We ran optB86b-vdW on CsSrBr3 (P4/mbm) and found that its magnetic moment is 0.00 μB/atom.
When Nb3Mn3C (Fd-3m) is calculated with a learned potential, on a structure that the potential relaxed and DFT didn't, the volume by a learned potential, on a structure that it relaxed and DFT didn't is 13.52 Å³ per atom, the formation energy by a learned potential, on a structure that it relaxed and DFT didn't is -0.303 eV per atom and the energy above rivals by a learned potential, on a structure that it relaxed and DFT didn't is 6 meV per atom.